Q: What does GGA-PBEsol give for Pt3Zn2 intermetallic (space group R-3m, no. 166)?
A: The formation energy is -0.37 eV per atom.

Task: estimate the MACE-MPA-0 (machine-learned potential) result for a (100)-oriented surface of KBa2BiO5 (potassium barium bismuth oxide) (space group Immm, no. 71) (8.6 Å film).
Answer: surface energy 0.46 J/m²

Q: What does SG4 give for Mg9Zr3Zn2Cu22 intermetallic (space group Cm, no. 8) (close pair)?
A: The density of states within about 0.4 eV of the Fermi level is 0.412 states/eV per atom.

Task: estimate the GGA-PBEsol result for a (100)-oriented surface of Ta6VFe intermetallic (space group I4/mmm, no. 139) (11.2 Å film).
Answer: work function 4.73 eV

Task: estimate the HISS+SOC result for a two-dimensional crystal of ordered HfS1.5Se0.5 (space group Pm, no. 6) (4 layers) (remark: doubtful).
Answer: ionization potential 6.90 eV

Task: estimate the HISS result for Hf4Ta4GaSi3 (hafnium tantalum gallium silicide) (space group P2, no. 3).
Answer: density of states within about 0.4 eV of the Fermi level 0.377 states/eV per atom

Q: What does r²SCAN give for a (110)-oriented surface of MgSc2Ir intermetallic (space group P4/mmm, no. 123) (13.2 Å film)?
A: The mean distance to the nearest neighbour is 2.786 Å, the distance between the film's outermost nuclei is 11.55 Å and the shortest distance between two atoms is 2.603 Å.

Q: What does PET-OMat-S (machine-learned potential) give for germanium substituting for gold in A15 AuTa3 (1 in 8)?
A: The substitution energy is -0.59 eV.

Task: estimate the MS2 result for a (010) thin film of KCNS (about 13 Å thick, with Te for the outermost S).
Answer: calculated band gap 4.04 eV

Q: What does GGA-PBEsol give for Y3MnAl3Ge2 (space group P-62m) (remark: not the ground state)?
A: The density of states within about 0.2 eV of the Fermi level is 0.571 states/eV per atom, the spin polarisation near the Fermi level is -61.15 %, the shear modulus (Hill average) is 70.28 GPa, the Young's modulus (Hill average) is 168.7 GPa, the elastic constant C11 is 164.2 GPa and the elastic constant C12 is 40.74 GPa.

Task: estimate the GGA-PBEsol result for neutral antisite ruthenium on the aluminum sublattice in TiRu3Al2 intermetallic (space group P4/mmm, no. 123) (24-atom cell, from the pure elements) (remark: doubtful).
Answer: formation energy 2.13 eV

Task: estimate the BEEF-vdW result for the (100) surface of CdHgSSe (space group Pmn21) (4.2 Å film) (remark: doubtful: it includes the strain energy of another functional's geometry).
Answer: surface energy 0.21 J/m²